Within r2SCAN+rVV10, Ag$_{2}$BeSiSe$_{4}$ (space group Pc, no. 7) is found to have a bulk modulus of 65 GPa.